First-principles data

When one impact of a neutral 35 eV Ar atom on amorphous SiO2 with 4.1 Si-CH3 per nm² (incident along the normal, aimed at a point 0.1 Å from the middle of the widest gap between the top atoms, on a line that passes 1.83 Å from O 1.7 Å below the top and 1.53 Å from O 2.5 Å below the top, slab at 0 K, depths below the host's highest atom, negative above it) is calculated with r2SCAN molecular dynamics (remark: one trajectory, not a mean; a learned potential made the glass), the depth of the projectile (at 31.8 fs) is 2.01 Å, the depth of the projectile (at 37.8 fs) is 2.53 Å, the depth of the projectile (at 135.5 fs) is 3.19 Å, the depth of the projectile (at 299 fs) is 2.37 Å, the depth of the projectile (at 456.5 fs) is 1.66 Å and the depth of the projectile (at 665 fs) is -2.96 Å.

We ran r2SCAN on Si-doped t-Hf₀.₂₅Zr₀.₇₅O₂ (P42/nmc, 3.12% Si on cation sites) (unstressed, disorder represented by a single Zr₂₄Hf₇SiO₆₄ quasirandom cell) (remark: not checked against measurements; the tetragonal cell is distorted, and is tetragonal only on average) and found that its mean optical permittivity is 4.92.

When a substrate-free Hf₀.₅Zr₀.₅O₂ film 2 cation layers thick, cut parallel to the (100) plane of the antipolar Pbca crystal (indexing cell: 10.0 × 5.2 × 5.1 Å, cation order: alternating Hf/Zr planes, adsorbates: none) is calculated with PBEsol on r2SCAN+rVV10 geometries (remark: not checked against measurements; it may have no barrier to the lower form; only metastable), the surface energy (mean of both faces) is 1.67 J/m2, the energy relative to the bulk monoclinic (P21/c) phase is 1422.6 meV per cation and the magnitude of the difference between its faces' vacuum levels is 0.00 eV.

When a nickel substitutional on aluminum (Ni_Al) in alpha-Al₂O₃ (charge -1, spin 1, about C3 symmetry, nucleus: Al with 6 O at 1.86 to 1.98 Å, 3.49 Å from the atom with the most spin, mean of 3 alike) is calculated with r2SCAN on HSE06 geometries (remark: the isotropic part lacks core polarization), the isotropic ²⁷Al hyperfine coupling a is 0.22 MHz and the axial ²⁷Al hyperfine coupling b (A∥ = a + 2b) is 0.47 MHz.

When the gas-phase dissociation Pt(MeCp)HMe2⁺ (rearranged) → Pt(MeCp)Me2⁺ + H is calculated with ωB97M-V//ωB97X-D3(BJ) (remark: not checked against measurements), the dissociation energy at 0 K is 2.52 eV.

When a titanium substitutional on hafnium (Ti_Hf) in orthorhombic HfO₂ [Pca2₁, no. 29] (charge -2, spin 1, about C1 symmetry, nucleus: Hf with 7 O at 2.06 to 2.22 Å, 3.45 Å from the atom with the most spin) is calculated with DD-PBE0 on HSE06 geometries (remark: the electron may be partly the host's own), the net spin on the atom (in its Voronoi cell) is 0.008 electrons.

We ran r2SCAN on the silicon–silicon complex (Si_La–Si_La) in A-La₂O₃ (charge 0, C1 but nearly Cs symmetry, local vibrational mode: the 4th highest of 6) (remark: its lab check passed, but had no case like this) and found that its harmonic wavenumber is 775 cm-1 and its harmonic wavenumber (³⁰Si in place of ²⁸Si at both of the defect's Si) is 770 cm-1.

We ran PBEsol on HSE06 geometries on a vanadium substitutional on aluminum in wurtzite AlN (charge -1, spin 3/2, about C1 symmetry, nucleus: V with 4 N at 2.06 to 2.11 Å, part of the defect and with the most spin) and found that its net spin on the atom (in its Voronoi cell) is 2.400 electrons.

When an W atom inserted into amorphous HfO₂ (E_F − E_VBM = E_g/2) is calculated with HSE06 on r2SCAN geometries (remark: not checked against measurements; a learned potential made the glass), the most stable charge state is 5 e.

We ran HSE06 on migration of the chromium interstitial in zinc-blende ZnS [F4̄3m, no. 216] (path: the lowest for long-range travel, charge +1) (remark: not checked against measurements) and found that its migration barrier is 0.53 eV, its migration volume (positive if pressure raises the barrier) is 4.0 Å³, its slope of the migration barrier with tensile biaxial strain in the (001) plane is -15 meV/%, its slope of the migration barrier with tensile strain under uniaxial stress along [110] (minimum over orientations) is -21 meV/% and its slope of the migration barrier with tensile strain under uniaxial stress along [110] (maximum over orientations) is 5 meV/%.

When gaseous As(SH)3 (name: tris(sulfanyl)arsine) is calculated with binary-encounter-Bethe (BEB) theory on G0W0 levels//ωB97X-D3(BJ) (remark: not checked against measurements), the total electron-impact ionization cross section at 70 eV is 17.0 Å², the total electron-impact ionization cross section at 100 eV is 15.7 Å², the total electron-impact ionization cross section at 200 eV is 11.6 Å², the total electron-impact ionization cross section at 500 eV is 6.39 Å² and the total electron-impact ionization cross section at 1000 eV is 3.77 Å².

We ran G0W0@ωB97X-D3(BJ)//ωB97X-D3(BJ) on gaseous V(O)Et3 (name: triethyloxovanadium) (remark: not checked against measurements) and found that its binding energy of occupied level 13 (counted from the highest, with levels of like energy grouped) is 23.9 eV and its binding energy of occupied level 14 (counted from the highest, with levels of like energy grouped) is 27.1 eV.

When the reaction Ti(N(CH3)2)3Cp(g) + 25/8 SiH2I2(g) → TiSi(s) + SiI4(g) + 3 CH3NCH2(g) + 5/2 C2H4(g) + 9/8 SiI2(g) + 17/8 H2(g) is calculated with optB88-vdW//rev-vdW-DF2 (remark: this method missed its lab check, putting depositions too far uphill), the electronic reaction energy is 5.69 eV, the reaction free energy with each gas at 1 bar (200 °C) is 1.43 eV, the reaction free energy with each gas at 1 bar (300 °C) is 0.62 eV and the reaction free energy with each gas at 1 bar (400 °C) is -0.20 eV.

We ran HISS on the vacancy–hydrogen complex (Va_C–Hᵢ) in diamond (C) (net magnetization 0 μB (q = +1), 1 μB (q = 0)) (remark: may be a broken-symmetry spin state; such values missed their lab check) and found that its relaxation energy (charge +1, from the geometry of charge 0) is 0.17 eV, its Huang Rhys factor (charge +1, from the geometry of charge 0) is 1.6, its effective phonon energy (charge +1, along the +1/0 configuration coordinate) is 106 meV, its relaxation energy (charge 0, from the geometry of charge +1) is 0.20 eV, its Huang Rhys factor (charge 0, from the geometry of charge +1) is 1.7 and its effective phonon energy (charge 0, along the +1/0 configuration coordinate) is 115 meV.

When Mo_Ir at the Σ3 (111)[11̄0] STGB in CsCl-type IrAl (solute concentration at the boundary of 1 atom/0.62 nm²) is calculated with PBEsol (remark: not checked against measurements), the segregation energy from a substitutional site in bulk IrAl (negative if bound) (most stable site) is 1.00 eV.

When the H-S pair (interstitial H and S on Ru's site) in Ru [P63/mmc] (96-site supercell) is calculated with r2SCAN (remark: not checked against measurements; only an order of magnitude, with no vibrational entropy), the log10 of the equilibrium pairing constant (the pairs' concentration over the product of the lone atoms', all per host atom, in dilute solution at 100 °C) is 4.0 and the log10 of the equilibrium pairing constant (the pairs' concentration over the product of the lone atoms', all per host atom, in dilute solution at 400 °C) is 2.5.

When an O atom (bonded to 3 In and 1 Ga at 1.89 to 2.37 Å) in amorphous indium gallium oxide with an atomic In:Ga ratio of 1:1 (defect-free, melt-quenched sample 8) is calculated with HSE06 on r2SCAN geometries (remark: such values missed their lab check; a learned potential made the glass), the quadrupole coupling C_Q of ¹⁷O is -2.36 MHz.

We ran ωB97X-D3(BJ) on gaseous NbCl4(OSiMe3)⁻ (doublet, anion of: tetrachloro(trimethylsiloxo)niobium) and found that its zero-point energy is 3.289 eV.

When an O atom (bonded to 2 In and 2 Zn; to 2 In and 1 Zn without the defect; 3.80 Å from the defect) at an O vacancy (charge 0; the missing O was bonded to 2 In, 1 Ga and 1 Zn; nearest metals In at 1.7 Å, Ga at 1.8 Å, In at 2.7 Å, Zn at 2.7 Å and Ga at 3.6 Å) in In-Ga-Zn oxide (amorphous, 3:1:2 metal atomic ratio) is calculated with r2SCAN (remark: not checked against measurements; a learned potential made the glass; with the core hole its sign may differ), the initial-state O 1s binding-energy shift (relative to its element's mean in the defect-free film) is -0.15 eV and the initial-state O 1s binding-energy shift (relative to the same atom without the defect) is 0.28 eV.

We ran r2SCAN+rVV10//rev-vdW-DF2 on C₂H₅ adsorbate on Al/Cu-terminated θ-phase CuAl₂(101) (remark: the same calculation in rev-vdW-DF2 missed its lab check) and found that its formation energy (against CH4(g) and H2(g)) is 0.95 eV.

When an interstitial O2 molecule in amorphous In-Ga oxide (In:Ga = 1:5) is calculated with r2SCAN (remark: a learned potential made the glass; not checked against measurements, and a related check on crystals missed), the standard deviation over sites beside voids of the effective correlation energy U is 0.38 eV.

When a lanthanum substitutional on aluminum (La_Al) in tetragonal InAlP₂ [P4̄m2, no. 115] is calculated with r2SCAN, the Bader charge of the La atom (defect charge 0) is 1.71 e.

When the reaction N-H* + N-B(NH2)2* → (N)2B(NH2)* + NH3 (condensation; following N-H* + BCl3 → N-BCl2* + HCl and then N-BCl2* + NH3 → N-BCl(NH2)* + HCl and then N-BCl(NH2)* + NH3 → N-B(NH2)2* + HCl; the grafted B is bonded to one NH of the surface) on β-Si3N4(0001) with 6.0 NH2 and 6.0 NH per nm² (1.50 nm² cell) is calculated with HSE06-D3(BJ)//r2SCAN+rVV10 with a CCSD(T) cluster correction (remark: not checked against measurements; includes a rearrangement after desorption), the desorption energy of the gaseous product is -0.10 eV.

When the aluminum–lithium complex (Al_Ga–Li_Ga) in β-Ga₂O₃ (charge +1, spin 3/2, on the Ga site with 4 O at a mean 1.84 Å and the Ga site with 6 O at a mean 2.00 Å, about C1 symmetry, nucleus: Li with 4 O at 1.82 to 1.94 Å, part of the defect, 1.94 Å from the atom with the most spin) is calculated with r2SCAN on HSE06 geometries (remark: the ground state is unsure), the isotropic ⁷Li hyperfine coupling a is -3.13 MHz, the axial ⁷Li hyperfine coupling b (A∥ = a + 2b) is -0.57 MHz, the quadrupole coupling eQVzz/h of ⁷Li is 0.17 MHz and the net spin on the atom (in its Voronoi cell) is -0.011 electrons.

When the reaction SiH3CH3* → SiH2CH3* + H* on Si-terminated tetragonal MoSi2(112) precovered with 8.1 Cl per nm² (1.24 nm² cell) is calculated with rev-vdW-DF2 (remark: this method missed its lab check on clean surfaces' barriers; the layer has a lower arrangement that the search missed; the surface itself rearranges; the layer rearranges into a higher form than its reference, and a lower one may exist; may include a further rebuilding of the surface; it binds differently on the clean surface), the energy of the transition state less that on the clean surface, both relative to the gas is 1.30 eV.

When an O atom (bonded to 3 In and 1 Zn; 3.80 Å from the defect) at interstitial H (charge -1; as H on metal; nearest metals In at 1.9 Å, Zn at 2.0 Å, In at 2.2 Å, In at 3.0 Å and In at 3.4 Å) in amorphous indium zinc oxide with an atomic In:Zn ratio of 1:1 is calculated with HSE06 on r2SCAN geometries (remark: such values missed their lab check; a learned potential made the glass; usually not the lowest form at this charge; includes a lasting rearrangement of the glass), the quadrupole coupling C_Q of ¹⁷O is 2.00 MHz.

When the germanium–nitrogen complex (Ge_Ga–Nᵢ) in alpha-GaN (net magnetization 1 μB (q = +1), 0 μB (q = 0)) is calculated with HISS (remark: such values missed their lab check), the emission width at 0 K (electron capture at charge +1) is 0.43 eV and the emission width at 0 K (hole capture at charge 0) is 0.49 eV.

When an ordered monolayer of the thiol C10H5F17S (R-SH → RS* + H*, R = 1H,1H,2H,2H-perfluorodecyl, H* on a surface anion) on unpassivated (110) face of rutile-structured GeO₂ (2.24 molecules per square nanometre, with 2 in the computational cell) is calculated with BEEF-vdW on rev-vdW-DF2 geometries (remark: this kind of calculation missed its lab check; sensitive to the slab's thickness; such changes were mostly too negative), the change in work function on coating (the step in the vacuum level, with no band bending) is -0.75 eV.

We ran r2SCAN on HSE06 geometries on an osmium substitutional on titanium (Os_Ti) in rutile TiO₂ (charge +1, spin 3/2, about D2h symmetry, nucleus: O with 3 Ti at 1.95 to 1.96 Å, 4.08 Å from the atom with the most spin, mean of 8 alike) and found that its quadrupole coupling eQVzz/h of ¹⁷O is 1.32 MHz and its net spin on the atom (in its Voronoi cell) is 0.003 electrons.

When an O atom (neighbours Ga at 1.89 Å (which has 4 O), Ga at 1.98 Å (4 O), Ga at 1.98 Å (4 O), In at 2.57 Å (5 O); 2.51 Å from the defect) at an O vacancy (charge +2; the missing O was bonded to 2 In and 1 Ga; nearest metals Ga at 2.2 Å, In at 2.5 Å, In at 2.6 Å, Ga at 3.1 Å and In at 3.4 Å) in In-Ga-Zn oxide (amorphous, 1:4:1 metal atomic ratio) is calculated with r2SCAN with a full core hole (remark: such values missed their lab check; a learned potential made the glass), the shift of the onset of the O K-edge absorption (relative to the same atom without the defect) is -0.34 eV and the shift of the centroid of the O K-edge absorption (relative to the same atom without the defect) is -0.31 eV.

When monoclinic P21/c Hf₀.₅Zr₀.₅O₂ co-doped with Mg (6.25%) and Nb (12.5%) on the cation sublattice (unstressed, disorder represented by a single Hf₁₃Zr₁₃Nb₄Mg₂O₆₄ quasirandom cell) is calculated with HSE06 on r2SCAN+rVV10 geometries (remark: not checked against measurements), the highest filled level relative to the polar Pca21 phase's (aligned at the anions) is -0.15 eV and the lowest empty level relative to the polar Pca21 phase's (aligned at the anions) is 0.03 eV.

When the aqueous cleavage of the Si-Si bond of Si(NH2)3-SiH3 (a cluster model of silicon-rich nitride) by water (in neat water with 3 additional explicit waters, associative route) is calculated with DLPNO-CCSD(T)/CBS//B3LYP-D4 plus ωB97M-V/SMD solvation (remark: this method missed its lab check; the change with temperature is unreliable), the log10 of the Eyring rate per bond in s⁻¹ (80 °C, in pure water) is -0.6 and the log10 of the Eyring rate per bond in s⁻¹ (160 °C, in pure water) is 0.3.